Within r2SCAN, tetragonal Sc4HfN4 (scandium hafnium nitride) [I4/m, no. 87] is found to have a Sc 3d partial density of states at the Fermi level per eV per Sc atom of 0.38, a Hf 5d partial density of states at the Fermi level per eV per Hf atom of 0.56 and a N 2p partial density of states at the Fermi level per eV per N atom of 0.046.
CuMn2O6 [P-31m] was studied in r2SCAN+U, where its Cu 3d partial density of states at the Fermi level per eV per Cu atom equals 0.52, its Mn 3d partial density of states at the Fermi level per eV per Mn atom equals 0.19 and its O 2p partial density of states at the Fermi level per eV per O atom equals 0.44.
Within r2SCAN, orthorhombic Hf2TaC3 (hafnium tantalum carbide) [Pnma, no. 62] is found to have a Hf 5d partial density of states at the Fermi level per eV per Hf atom of 0.19, a Ta 5d partial density of states at the Fermi level per eV per Ta atom of 0.39 and a C 2p partial density of states at the Fermi level per eV per C atom of 0.15.
Within r2SCAN, tetragonal SrPdGe (strontium palladium germanide) [I4_1md, no. 109] is found to have a Sr 4d partial density of states at the Fermi level per eV per Sr atom of 0.29, a Pd 4d partial density of states at the Fermi level per eV per Pd atom of 0.25, a Ge 4s partial density of states at the Fermi level per eV per Ge atom of 0.027 and a Ge 4p partial density of states at the Fermi level per eV per Ge atom of 0.62.
Within r2SCAN, tetragonal intermetallic Zr2Pd9Sn [P4/mmm, no. 123] is found to have a Zr 4d partial density of states at the Fermi level per eV per Zr atom of 0.20, a Pd 4d partial density of states at the Fermi level per eV per Pd atom of 0.067, a Sn 5s partial density of states at the Fermi level per eV per Sn atom of 0.025 and a Sn 5p partial density of states at the Fermi level per eV per Sn atom of 0.48.
orthorhombic intermetallic Y3Ag2In9 [Immm, no. 71] was studied in r2SCAN, where its Y 4d partial density of states at the Fermi level per eV per Y atom equals 0.88, its Ag 4d partial density of states at the Fermi level per eV per Ag atom equals 0.066, its In 5s partial density of states at the Fermi level per eV per In atom equals 0.075 and its In 5p partial density of states at the Fermi level per eV per In atom equals 0.20.
triclinic Ge13PPtSi17 [P1, no. 1] was studied in r2SCAN, where its Pt 5d partial density of states at the Fermi level per eV per Pt atom equals 0.59, its Ge 4s partial density of states at the Fermi level per eV per Ge atom equals 0.023, its Ge 4p partial density of states at the Fermi level per eV per Ge atom equals 0.10, its Si 3p partial density of states at the Fermi level per eV per Si atom equals 0.095 and its P 3p partial density of states at the Fermi level per eV per P atom equals 0.16.
hexagonal intermetallic LaIrPt [P-6m2, no. 187] was studied in r2SCAN, where its La 5d partial density of states at the Fermi level per eV per La atom equals 0.024, its La 4f partial density of states at the Fermi level per eV per La atom equals 0.013, its Ir 5d partial density of states at the Fermi level per eV per Ir atom equals 0.45 and its Pt 5d partial density of states at the Fermi level per eV per Pt atom equals 0.22.
Within r2SCAN, Sc5Ir4Cu [P4/mmm] is found to have a Sc 3d partial density of states at the Fermi level per eV per Sc atom of 0.26, an Ir 5d partial density of states at the Fermi level per eV per Ir atom of 0.13 and a Cu 3d partial density of states at the Fermi level per eV per Cu atom of 0.11.
Within r2SCAN, orthorhombic intermetallic TiTaRh [Cmcm, no. 63] is found to have a Ti 3d partial density of states at the Fermi level per eV per Ti atom of 1.21, a Ta 5d partial density of states at the Fermi level per eV per Ta atom of 0.60 and a Rh 4d partial density of states at the Fermi level per eV per Rh atom of 0.46.
rhombohedral intermetallic Mg2Ni3Ga2 [R-3m, no. 166] was studied in r2SCAN, where its Ni 3d partial density of states at the Fermi level per eV per Ni atom equals 0.41, its Ga 4s partial density of states at the Fermi level per eV per Ga atom equals 0.044 and its Ga 4p partial density of states at the Fermi level per eV per Ga atom equals 0.34.
Within r2SCAN+rVV10, Ba2TiSeS3 [Immm] is found to have a Ba 5d partial density of states at the Fermi level per eV per Ba atom of 0.006, a Ti 3d partial density of states at the Fermi level per eV per Ti atom of 0.040, a Se 4p partial density of states at the Fermi level per eV per Se atom of 0.096 and a S 3p partial density of states at the Fermi level per eV per S atom of 0.029.
trigonal intermetallic Y2NiPt3In2 [P3m1, no. 156] was studied in r2SCAN, where its Y 4d partial density of states at the Fermi level per eV per Y atom equals 0.61, its Ni 3d partial density of states at the Fermi level per eV per Ni atom equals 0.60, its Pt 5d partial density of states at the Fermi level per eV per Pt atom equals 0.22, its In 5s partial density of states at the Fermi level per eV per In atom equals 0.045 and its In 5p partial density of states at the Fermi level per eV per In atom equals 0.77.
monoclinic intermetallic Ba3ZnIn3 [C2/m, no. 12] was studied in r2SCAN, where its Ba 5d partial density of states at the Fermi level per eV per Ba atom equals 0.52, its Zn 3d partial density of states at the Fermi level per eV per Zn atom equals 0.006, its In 5s partial density of states at the Fermi level per eV per In atom equals 0.022 and its In 5p partial density of states at the Fermi level per eV per In atom equals 0.55.
LaNi2In2 [C2/m] was studied in r2SCAN, where its La 5d partial density of states at the Fermi level per eV per La atom equals 0.64, its La 4f partial density of states at the Fermi level per eV per La atom equals 0.079, its Ni 3d partial density of states at the Fermi level per eV per Ni atom equals 0.54, its In 5s partial density of states at the Fermi level per eV per In atom equals 0.047 and its In 5p partial density of states at the Fermi level per eV per In atom equals 0.35.
Within r2SCAN, cubic Zr3Al2O (zirconium aluminum oxide) [P4_132, no. 213] is found to have a Zr 4d partial density of states at the Fermi level per eV per Zr atom of 0.47, an Al 3p partial density of states at the Fermi level per eV per Al atom of 0.12 and an O 2p partial density of states at the Fermi level per eV per O atom of 0.034.